DFT results

Calculations on YCo2RhB2 (Cmmm) with DFT-r2SCAN (remark: metallic, and in good metals electrons carry most of the heat) yield a K/G of 1.65, a speed of sound (longitudinal) of 6.91 km s⁻¹, a transverse elastic wave velocity v<sub>t</sub> of 4.00 km s⁻¹, an average speed of sound of 4.44 km s⁻¹, a Debye temperature of 585 K and a theoretical minimum κ<sub>L</sub> of 1.6 W/(m·K).

Calculations on the strontium lanthanum nickel arsenide SrLaNi₂As₂ (#164) with DFT-r2SCAN (remark: metallic, and in good metals electrons carry most of the heat) yield a K/G of 2.00, a speed of sound (longitudinal) of 4.70 km s⁻¹, a transverse elastic wave velocity v<sub>t</sub> of 2.57 km s⁻¹, an average speed of sound of 2.87 km s⁻¹, a Debye temperature of 310 K and a theoretical minimum κ<sub>L</sub> of 0.72 W/(m·K).

Calculations on Sm<sub>3</sub>Fe<sub>5</sub>O<sub>12</sub> garnet with r2SCAN+U yield a K/G of 2.17, a speed of sound (longitudinal) of 6.53 km s⁻¹, a transverse elastic wave velocity v<sub>t</sub> of 3.49 km s⁻¹, an average speed of sound of 3.90 km s⁻¹, a Debye temperature of 502 K and a theoretical minimum κ<sub>L</sub> of 1.4 W/(m·K).

With DFT-r2SCAN, we obtain for Mg<sub>3</sub>AgZn<sub>8</sub> (R3m, No. 160) (remark: metallic, and in good metals electrons carry most of the heat) a K/G of 1.83, a speed of sound (longitudinal) of 4.76 km s⁻¹, a transverse elastic wave velocity v<sub>t</sub> of 2.68 km s⁻¹, an average speed of sound of 2.98 km s⁻¹, a Debye temperature of 354 K and a theoretical minimum κ<sub>L</sub> of 0.90 W/(m·K).

Calculations on Sr<sub>2</sub>ZnFeO<sub>6</sub> (Fm-3m, No. 225) with r2SCAN+U (remark: metallic, and in good metals electrons carry most of the heat) yield a K/G of 2.04, a speed of sound (longitudinal) of 6.38 km s⁻¹, a transverse elastic wave velocity v<sub>t</sub> of 3.48 km s⁻¹, an average speed of sound of 3.88 km s⁻¹, a Debye temperature of 510 K and a theoretical minimum κ<sub>L</sub> of 1.4 W/(m·K).

With DFT-r2SCAN, we obtain for Co5Si (C2/m) (remark: metallic, and in good metals electrons carry most of the heat) a K/G of 2.10, a speed of sound (longitudinal) of 6.51 km s⁻¹, a transverse elastic wave velocity v<sub>t</sub> of 3.51 km s⁻¹, an average speed of sound of 3.92 km s⁻¹, a Debye temperature of 528 K and a theoretical minimum κ<sub>L</sub> of 1.5 W/(m·K).

Calculations on YSc<sub>2</sub>AgO (P4/mmm, No. 123) with DFT-r2SCAN (remark: metallic, and in good metals electrons carry most of the heat) yield a K/G of 1.84, a speed of sound (longitudinal) of 5.61 km s⁻¹, a transverse elastic wave velocity v<sub>t</sub> of 3.15 km s⁻¹, an average speed of sound of 3.50 km s⁻¹, a Debye temperature of 395 K and a theoretical minimum κ<sub>L</sub> of 0.95 W/(m·K).

Calculations on C3H5N5O6 (P-1) with r2SCAN+rVV10 yield a K/G of 2.66, a speed of sound (longitudinal) of 4.05 km s⁻¹, a transverse elastic wave velocity v<sub>t</sub> of 2.03 km s⁻¹, an average speed of sound of 2.28 km s⁻¹, a Debye temperature of 321 K and a theoretical minimum κ<sub>L</sub> of 1.0 W/(m·K).

With DFT-r2SCAN, we obtain for Ni<sub>5</sub>Pt<sub>4</sub>Cu (C2/m, No. 12) (remark: metallic, and in good metals electrons carry most of the heat) a K/G of 2.52, a speed of sound (longitudinal) of 4.77 km s⁻¹, a transverse elastic wave velocity v<sub>t</sub> of 2.43 km s⁻¹, an average speed of sound of 2.72 km s⁻¹, a Debye temperature of 347 K and a theoretical minimum κ<sub>L</sub> of 0.98 W/(m·K).

With DFT-r2SCAN, we obtain for K<sub>4</sub>IrO<sub>4</sub> (C2/m, No. 12) a K/G of 1.96, a speed of sound (longitudinal) of 3.79 km s⁻¹, a transverse elastic wave velocity v<sub>t</sub> of 2.09 km s⁻¹, an average speed of sound of 2.33 km s⁻¹, a Debye temperature of 260 K and a theoretical minimum κ<sub>L</sub> of 0.62 W/(m·K).

Calculations on CaRhAs (I4/mmm, No. 139) with DFT-r2SCAN (remark: metallic, and in good metals electrons carry most of the heat) yield a K/G of 1.73, a speed of sound (longitudinal) of 4.83 km s⁻¹, a transverse elastic wave velocity v<sub>t</sub> of 2.76 km s⁻¹, an average speed of sound of 3.07 km s⁻¹, a Debye temperature of 339 K and a theoretical minimum κ<sub>L</sub> of 0.79 W/(m·K).

With DFT-r2SCAN, we obtain for Sr3Zn4Al2 (C2/m) (remark: metallic, and in good metals electrons carry most of the heat) a K/G of 1.85, a speed of sound (longitudinal) of 3.96 km s⁻¹, a transverse elastic wave velocity v<sub>t</sub> of 2.22 km s⁻¹, an average speed of sound of 2.47 km s⁻¹, a Debye temperature of 252 K and a theoretical minimum κ<sub>L</sub> of 0.55 W/(m·K).

With DFT-r2SCAN, we obtain for BaZnSi (P-6m2, No. 187) (remark: metallic, and in good metals electrons carry most of the heat) a K/G of 1.40, a speed of sound (longitudinal) of 4.43 km s⁻¹, a transverse elastic wave velocity v<sub>t</sub> of 2.68 km s⁻¹, an average speed of sound of 2.96 km s⁻¹, a Debye temperature of 295 K and a theoretical minimum κ<sub>L</sub> of 0.61 W/(m·K).

Calculations on Na<sub>2</sub>Zn(PO<sub>4</sub>)(OH) (P2<sub>1</sub>/c, No. 14) with DFT-r2SCAN yield a K/G of 2.27, a speed of sound (longitudinal) of 5.33 km s⁻¹, a transverse elastic wave velocity v<sub>t</sub> of 2.81 km s⁻¹, an average speed of sound of 3.14 km s⁻¹, a Debye temperature of 411 K and a theoretical minimum κ<sub>L</sub> of 1.2 W/(m·K).

With DFT-r2SCAN, we obtain for Zn<sub>2</sub>(PO<sub>4</sub>)F (C2/c, No. 15) a K/G of 2.78, a speed of sound (longitudinal) of 6.53 km s⁻¹, a transverse elastic wave velocity v<sub>t</sub> of 3.22 km s⁻¹, an average speed of sound of 3.61 km s⁻¹, a Debye temperature of 484 K and a theoretical minimum κ<sub>L</sub> of 1.5 W/(m·K).

With DFT-r2SCAN, we obtain for Ca<sub>4</sub>Pd<sub>2</sub>Ag<sub>3</sub> (P-3m1, No. 164) (remark: metallic, and in good metals electrons carry most of the heat) a K/G of 2.62, a speed of sound (longitudinal) of 3.61 km s⁻¹, a transverse elastic wave velocity v<sub>t</sub> of 1.81 km s⁻¹, an average speed of sound of 2.03 km s⁻¹, a Debye temperature of 213 K and a theoretical minimum κ<sub>L</sub> of 0.50 W/(m·K).